First-principles data

LiCaPO4 (Cmcm)
functional: r2SCAN meta-GGA
bulk modulus B: 91 GPa

Pt5SiSb (P4/mmm)
functional: r²SCAN+rVV10
bulk modulus B: 221 GPa